DFT results

1. Cu adatom (single) on Cu(100), top layer Cu_3W in composition: GGA-PBEsol (remark: not checked against measurements; the added element's arrangement is assumed) adatom migration barrier for hopping in the most favorable direction 0.528 eV